Simulation summary

AlN/Cu(111) interface with fcc Cu and a thin melt-quenched AlN layer, 43×10¹⁴ atoms/cm² in the layer, 2-sample average, 89 Å² lateral cell / DFT-r2SCAN (remark: a learned potential made the layer) / d_Cu-Al (mean, added atom–substrate bonds) 2.81 Å / d_Cu-N (mean, added atom–substrate bonds) 2.21 Å